Formula & System & Functional & Remark & Most negative segregation energy among the sites, from the most stable site in bulk Cu (negative = attractive) [eV] \\
\hline
Si in the Σ19 (331)[1-10] symmetrical tilt grain boundary of fcc Cu & areal solute density 0.9 atoms/nm² & GGA-PBEsol & the same calculation in r2SCAN missed its lab check & -0.21 \\